Calculated properties

[PET-OMat-S+D3(BJ) (machine-learned potential)] Bi2OSe2 (space group P4/nmm): volume = 23.8 Å³ per atom
[PBEsol] D019 Ti3Ga (space group P63/mmc): density = 5.652 g/cm³, mean distance to the nearest neighbour = 2.760 Å, lattice constant a = 5.616 Å, lattice constant c = 4.590 Å, mean distance from the Ga site to its 12 nearest neighbours = 2.799 Å [measured: a = 5.741 Å (D0_19 (Ni3Sn type))]